Simulation summary

monoclinic Ca1 La3 Pt2 Si2 (No. 8) by DFT-PBEsol => enthalpy of formation -0.87 eV/atom